First-principles data

r2SCAN-L run on ordered CoNiAs0.25P0.75 (I4mm), at 10 GPa finished: theoretical band-gap energy = 0.00 eV
r2SCAN meta-GGA run on ordered Cd0.5Mg0.5S0.5Se0.5 (R3m), +1.5% biaxial strain in the (0001) plane, other dimensions held finished: theoretical band-gap energy = 1.69 eV
optB88-vdW run on BaVNiP2 (I-4m2), +1.6% biaxial strain in the (110) plane finished: theoretical band-gap energy = 0.00 eV
rVV10 run on ordered SbSeBr0.25Cl0.75 (P3m1) finished: theoretical band-gap energy = 0.75 eV
GLLB-SC run on YWN3 (Pm) finished: theoretical band-gap energy = 2.02 eV
HSE06 hybrid DFT run on Al2Cu2Pd2TiNb (P-4m2) finished: theoretical band-gap energy = 0.00 eV
DFT (PBEsol) run on ErBaB2O6 (R-3) (remark: doubtful: the cells may be in different spin or electronic states, so their differences needn't come from the stated change) finished: theoretical band-gap energy = 0.19 eV
DFT (PBEsol) run on RuLaBa2O6 (P-1), +0.5% biaxial strain in the (100) plane (remark: not the ground state; doubtful: the gap is so narrow that the bands may be crossed or inverted) finished: theoretical band-gap energy = 0.12 eV